Calculated properties

[DFT (r2SCAN)] barium orthostannate (Ba2SnO4) (Fddd): theoretical density = 5.372 g/cm3, mean nearest-neighbor separation = 2.164 Å, cell length a = 7.129 Å, cell length b = 11.36 Å, cell parameter along the c axis = 13.96 Å, average nearest-neighbor distance at the 6-coordinate Ba site = 2.715 Å [experimental value: Ba2SnO4 (I4/mmm): density = 6.4 g/cm³ (nanostructure, experimental, nanocrystalline powder, hydrostatic in toluene)]